Calculated properties

cyclo[C(CH2CH)CHCHCHCH]* + O* → cyclo[C(CH2C)CHCHCHCH]* + OH* on Ir(100) by rev-vdW-DF2 -> C-H bond length in the transition state (breaking bond) 1.37 angstrom, d_TS(H-O), forming bond 1.27 angstrom, imaginary frequency of the transition state (magnitude, rigid slab) 1520 cm⁻¹, net Bader charge on the adsorbate in the activated complex -0.94 e, ZPE(TS) − ZPE(reactant state) -0.14 eV
*(CH3)2NNH2 → *CH3N(CH2)NH2 + *H on PF3*-precovered Rh(111), 3.0 PF3* nm⁻², 1.01 nm² surface supercell by rev-vdW-DF2 (remark: the barrier may be too high, as the path starts above the reactants' lowest state; the layer rearranges into a higher form than its reference, and a lower one may exist) -> C-H bond length in the transition state (breaking bond) 1.57 angstrom, imaginary frequency of the transition state (magnitude, rigid slab) 896 cm⁻¹, net Bader charge on the adsorbate in the activated complex 0.44 e, ZPE(TS) − ZPE(reactant state) -0.19 eV